1. Cu solute at the fcc Rh Σ3 (112)[1-10] STGB, substituting for Rh, 2.83 solute atoms per nm²: r2SCAN meta-GGA shortest copper-rhodium distance 2.57 angstrom, Bader charge of the Cu solute 0.22 e, expansion normal to the boundary relative to the clean boundary -0.05 angstrom
2. wurtzite GaN in P63mc, Al on Ga's site next to Li on Ga's site, charge -2, atom: Al with 4 N at 1.82 to 1.91 Å, part of the defect: PBEsol ΔSCF on r²SCAN geometries (remark: such values missed their lab check, which had only other elements) Al 2p core-level shift with respect to Al_Ga in the 0 charge state -1.00 eV